Simulation summary

r2SCAN meta-GGA run on K3LaI6 (potassium lanthanum iodide) [No. 225] finished: formation enthalpy = -1.76 eV per atom
r2SCAN meta-GGA run on Ag2Co2AlGaO6 [Pmm2] (remark: not the ground state) finished: net magnetic moment μ = 0.50 μB/atom